Calculated properties

Formula & System & Theory & Remark & Result \\
\hline
amorphous In-Ga-Zn oxide (In:Ga:Zn = 1:4:1) & Ga atom (bonded to 4 O; 3.87 Å from the defect) at interstitial H (charge -1; as H on metal; nearest metals Ga at 1.7 Å, Ga at 1.8 Å, Ga at 2.7 Å, Ga at 2.9 Å and Zn at 3.2 Å) & HSE06 on r2SCAN geometries & such values missed their lab check; a learned potential made the glass; usually not the lowest form at this charge & NQCC C_Q for Ga-71 -9.0 MHz \\
cyclo[CH2CH2CH2CH2CH2CH2CH2CH2] adsorbed on Rh(100) & - & r2SCAN+rVV10//rev-vdW-DF2 & the same calculation in rev-vdW-DF2 missed its lab check on binding energies & harmonic Gibbs free energy of adsorption at 10 Pa and 200 °C 0.01 eV; harmonic Gibbs free energy of adsorption at 10 Pa and 300 °C 0.26 eV; harmonic Gibbs free energy of adsorption at 10 Pa and 400 °C 0.51 eV \\
monoclinic HfO2 & carbon-on-oxygen substitution complexed with a tin-on-hafnium substitution, charge +1, spin 1/2, on the O site with 3 Hf at a mean 2.08 Å, about C1 symmetry, nucleus: Sn with 5 O at 2.06 to 2.19 Å and 1 C at 2.14 Å, part of the defect, 2.14 Å from the atom with the most spin & r2SCAN on HSE06 geometries & this charge is never the stable one & Voronoi spin population of the atom -0.008 electrons \\
polar o-phase (Pca21) Hf0.5Zr0.5O2 containing uncompensated O vacancies at a site concentration of 1.56% & clamped to the polar phase's (111) plane at 0% biaxial strain, in its own lowest orientation, one quasi-random Hf16Zr16O63 cell & HSE06 on r2SCAN+rVV10 geometries & not checked against measurements & ΔE_HOMO relative to the polar Pca2_1 film, aligned at the anions -0.01 eV; lowest unoccupied level relative to that of the polar Pca21 film, aligned at the anions 0.00 eV \\
clean Ru(0001) & band of the skeletal bend at C bonded to O, Ru and W (mixed with the skeletal bend at C bonded to O and W; skeletal bend at W bonded to four C and four Ru; the higher in wavenumber of 2 such; one mode per cell) at the reacting site after the step W(CO)5* → W(CO)4* + CO* (earlier: W(CO)6 dissociates at its bond to CO), 1.0 nm² cell & PBEsol & such values missed their lab check in r2SCAN+rVV10; the product may have lower forms & harmonic wavenumber 407 cm-1 \\
interstitial O atom in the vicinity of the a-La2O3/a-SiO2 interface & 5.3 Å into the amorphous La2O3 from interface 1, bonded to 3 La + 1 O at charge +2, bonded to 4 La at charge -2, Fermi level at the VBM of amorphous La2O3, against O2 molecules & HISS & one site in one model; includes a wider rearrangement of the stack; not checked against measurements & formation energy of the -1 charge state 2.30 eV \\
beta-Si3N4 & palladium-on-silicon substitution, charge -2, spin 1, about Cs symmetry, nucleus: Si with 4 N at 1.64 to 1.77 Å, 2.95 Å from the atom with the most spin, mean of 2 alike & HSE06 & - & Voronoi spin population of the atom 0.013 electrons; s-orbital spin population in the atom's PAW sphere 0.001 electrons; p-projected spin magnetization within the atom's PAW sphere 0.002 electrons; d-orbital spin population in the atom's PAW sphere 0.005 electrons \\
Si3Ge (P-4m2) with B on 1.04% of the Si sites (3.8×10²⁰ cm⁻³) & ordered alloy, periodic array of neutral dopants, site beside 4 Si, at the undoped r2SCAN lattice, site symmetry -42m, no spin-orbit coupling & r²SCAN & the same calculation in HSE06 missed its lab check; another form is close in energy, and other methods may prefer it & calculated shift in bandgap energy from the undoped to the doped crystal (host-like band edges) -0.028 eV \\
thermal ALD of cobalt films on Co(0001) from Co(CH2CHCH2)(CO)3, with H2O2 as the second reactant & doses: 10 Pa for 2 s then 100 Pa for 10 s, with 5 s purges & a mean-field microkinetic model on RPBE//rev-vdW-DF2 (worse than guessing on published processes) & this model missed its lab check; the model has no sink for the precursor's carbon, so any that stays limits growth; saturation is unsure, as dense layers rebuild the surface; self-limited growth & net Co GPC at 300 °C 1.1 atoms/nm²; net Co GPC at 400 °C 1.8 atoms/nm² \\
H_O (one H in an O vacancy) in amorphous In2O3, modelled in 150-atom cells & mean over sites & r²SCAN & a learned potential made the glass; not checked against measurements & insertion energy per H into the vacancy from H2 gas, empty charge state 0, filled charge state +1, EF = CBM (negative means favourable) -1.05 eV; insertion energy per H into the vacancy from H2 gas, empty charge state +2, filled charge state +1, EF = CBM (negative means favourable) 0.60 eV \\
amorphous oxide with a metal composition of In:Ga:Zn = 3:1:1 & O atom (bonded to 3 In and 1 Zn; 3.79 Å from the defect) at an O vacancy (charge 0; the missing O was bonded to 3 In and 1 Zn; nearest metals In at 1.8 Å, In at 2.1 Å, Zn at 2.4 Å, In at 2.4 Å and Ga at 2.9 Å) & HSE06 on r2SCAN geometries & such values missed their lab check; a learned potential made the glass & C_Q (e²qQ/h) of ¹⁷O 1.56 MHz \\
bare Al(111) & ordered monolayer of the thiol C6HF5S (R-SH → RS* + ½ H2, R = pentafluorophenyl), 4.15 molecules per nm², 2 per cell & BEEF-vdW on rev-vdW-DF2 geometries & not checked against measurements & Φ_bare 4.27 eV \\